First-principles data

Q: What does rev-vdW-DF2 give for 2L BN (parallel stacking, Ab Bc → Ab Ca sliding) (biaxially strained by +4%, stacking written from the bottom layer up, anion sites capitalized) (remark: not checked against measurements; this method probably binds layers somewhat too strongly)?
A: The binding energy per area between adjacent layers is 19.25 meV Å⁻², the interlayer sliding barrier is 4.99 meV per unit cell and the sliding barrier per area ΔE/A is 0.846 meV Å⁻².

Task: estimate the LDA result for an antiparallel bilayer of CdI2-type ZnCl2 on HfS2 sliding from AbC AcB to AbC BaC stacking (stacking notation starts at the bottom, capitals mark anions, common in-plane lattice imposed on the layers) (remark: not checked against measurements; the LDA lacks long-range dispersion).
Answer: interlayer binding energy density in AbC AcB stacking 8.90 meV Å⁻²

Q: What does optB86b-vdW give for multilayer MoSe$_2$ (N = 4, layer sequence AbA CaC AcA CaC) (site order: bottom to top, uppercase = anion) (remark: not checked against measurements; sensitive to the choice of valence shells)?
A: The areal binding energy per interlayer interface is 25.22 meV Å⁻².

Q: What does optB86b-vdW give for an antiparallel bilayer of MoGe2N4 sliding from AbBcBbA BaAcAaB to AbBcBbA CbBaBbC stacking (site order: bottom to top, uppercase = anion) (remark: not checked against measurements; this method probably binds layers somewhat too strongly)?
A: The interlayer binding energy (in AbBcBbA BaAcAaB stacking) is 28.06 meV/Å², the sliding barrier (out of AbBcBbA BaAcAaB stacking) is 41.38 meV per unit cell, the sliding barrier per area (out of AbBcBbA BaAcAaB stacking) is 5.284 meV/Å² and the sliding barrier (out of AbBcBbA CbBaBbC stacking) is 1.63 meV per unit cell.

Task: estimate the rev-vdW-DF2 result for a WS$_2$ multilayer of 6 layers stacked AbA CaC AbA BcB CaC AbA (site order: bottom to top, uppercase = anion) (remark: not checked against measurements; this method probably binds layers somewhat too strongly).
Answer: areal binding energy per interlayer interface 22.57 meV Å⁻²

Q: What does optB86b-vdW give for an antiparallel bilayer of GaSe-type InS sliding from AbbA BaaB to AbbA CbbC stacking (sites lettered from the bottom, anions in capitals) (remark: not checked against measurements; this method probably binds layers somewhat too strongly)?
A: The interlayer binding energy (in AbbA CbbC stacking) is 19.08 meV/Å², the activation energy for sliding out of the AbbA CbbC stacking is 20.38 meV per unit cell, the sliding barrier per area (out of AbbA CbbC stacking) is 1.573 meV/Å² and the ΔE$_s$ per unit cell, starting from AbbA BaaB stacking is 17.90 meV per unit cell.

Task: estimate the rev-vdW-DF2 result for a parallel bilayer of CaI2 sliding from AbC AbC to AbC BcA stacking (sites lettered from the bottom, anions in capitals) (remark: not checked against measurements; sensitive to the choice of valence shells).
Answer: E$_b$ in AbC AbC stacking 11.07 meV Å⁻², interlayer sliding barrier out of the AbC AbC stacking 19.47 meV per unit cell, areal energy barrier to sliding, leaving the AbC AbC stacking configuration 1.130 meV Å⁻², sliding barrier starting from the AbC BcA stacking configuration 14.03 meV per unit cell and peak shear stress τ$_{max}$, sliding from the AbC AbC stacking 215 MPa

Task: estimate the r2SCAN+rVV10 result for a ZrS$_2$ monolayer on a polar single-layer CuGaP$_2$Se$_6$ substrate (√3×√3 ZrS$_2$ on the Cu side of the 1×1 polar layer, rotated 30°, polar layer strained to match and polarized toward the interface) (remark: not checked against measurements).
Answer: binding energy per area between adjacent layers 17.76 meV Å⁻², distance from the top atomic plane of the lower layer to the bottom atomic plane of the upper layer 3.160 angstrom, ΔV (vacuum above minus vacuum below) 0.223 V and areal density of electrons transferred from the polar layer to ZrS$_2$ 4.14 ×10¹² cm⁻²

Task: estimate the rev-vdW-DF2 result for a bilayer of ZrSSe (Se-Zr-S from the bottom) on ZrS2 sliding from AbC AcB to AbC BaC stacking (sites lettered from the bottom, anions in capitals, strained to a common lattice) (remark: not checked against measurements; sensitive to the choice of valence shells).
Answer: interlayer binding energy density in AbC AcB stacking 18.51 meV Å⁻², sliding energy barrier per unit cell out of AbC AcB stacking 14.05 meV per unit cell, sliding energy barrier per unit area, starting from AbC AcB stacking 1.195 meV Å⁻², sliding energy barrier per unit cell out of AbC BaC stacking 10.82 meV per unit cell and peak interlayer shear stress out of AbC AcB stacking 269 MPa

Q: What does LDA give for a HfS$_2$-supported HfSSe layer (S-Hf-Se bottom to top) under the AbC AbC → AbC BcA sliding transition (stacking notation starts at the bottom, capitals mark anions, common in-plane lattice imposed on the layers) (remark: not checked against measurements; the LDA lacks long-range dispersion)?
A: The E$_b$ in AbC AbC stacking is 12.22 meV Å⁻².

Task: estimate the optB86b-vdW result for a 4-layer stack of GaS in AbbA BccB CaaC BccB stacking (sites lettered from the bottom, anions in capitals) (remark: not checked against measurements; this method probably binds layers somewhat too strongly).
Answer: areal binding energy per interlayer interface 19.26 meV Å⁻²

Q: What does optB86b-vdW give for a bilayer of α-In$_2$Se$_3$-type In$_2$S$_3$, upper layer fourfold side up and lower layer fourfold side down, sliding from AbBcA BaCcB to AbBcA CbAaC stacking (biaxially strained by -2%, stacking written from the bottom layer up, anion sites capitalized) (remark: not checked against measurements; a layer's own planes slip at some shifts, so it may keep its form only by symmetry; this method probably binds layers somewhat too strongly)?
A: The binding energy per area between adjacent layers is 19.89 meV Å⁻².